With SevenNet-l3i5 (machine-learned potential), we obtain for In2Ga2As3Sb in R3m (-1.5% uniaxial strain along [0001]) a V/N of 28.2 Å^3/atom.
Calculations on SiGe in P63/mmc (on the lattice of SiSn) with DFT-PBEsol (remark: doubtful) yield an average vF of 10.00 10⁵ m/s.
With GFN1-xTB (tight binding), we obtain for Sn3PbGe4Si4 in No. 8 a V/N of 26.5 Å^3/atom.
With DFT-PBEsol, we obtain for VFe2Al in No. 225 a K0 of 239 GPa.
Calculations on thortveitite-type magnesium diarsenate in No. 12 with PBE+U yield a theoretical direct band gap of 2.999 eV.
With DFT-PBE, we obtain for YSc2In2N5 in No. 71 (ε_biax = +0.8% in the (001) plane) (remark: doubtful) a direction-averaged hole mass mh (harmonic mean) of 0.480 m_0.
Calculations on LiMnS2 in C2/m with DFT-PBEsol (remark: not the ground state) yield an E_f of -0.91 eV/atom.
With DFT-PBEsol, we obtain for In2Pd3Ge in No. 166 (lattice parameters set to Ca2Pd3Ge values) an electronic density of states near the Fermi level (within about 0.2 eV) of 0.547 states/eV per atom.
Calculations on CsLaMnO4 in No. 129 with PBE+U yield a highest spin magnetic moment among all atomic sites of 3.150 μ_B.
With DFT-PBE, we obtain for Fe2PCl in P-4m2 an E_f of 0.10 eV/atom.
With PET-OMat-S (machine-learned potential), we obtain for NiAgIn in P63/mmc an E_f of 0.14 eV/atom.
With DFT-PBE, we obtain for Ta2ZrCN2 in No. 8 (lattice parameters set to Ta2NbCN2 values) an electronic density of states near the Fermi level (within about 0.4 eV) of 0.401 states/eV per atom.
With PW91, we obtain for RbGaCuN2 in No. 115 an electronic density of states near the Fermi level (within about 0.2 eV) of 0.782 states/eV per atom.
Calculations on ordered In0.5Al0.5As0.5Sb0.5 in No. 25 with DFT-PBEsol (remark: without LO-TO splitting) yield a top zone-centre optical mode of 323 cm⁻¹.
Calculations on an atomically thin sheet of NaSbSeTe (+2.4% uniaxial strain along the shortest lattice vector, other dimensions fixed) with r²SCAN+D3(BJ) yield a theoretical direct band gap of 0.463 eV.
With DFT-PBE, we obtain for K2CuSb in Cmcm (+1% biaxial strain in the (001) plane) a direction-averaged hole mass mh (harmonic mean) of 1.318 m_0, an E(ε) − E(0) of 0.591 meV atom⁻¹ and a direction-averaged in-plane stress σip (positive for tension) of 0.305 GPa.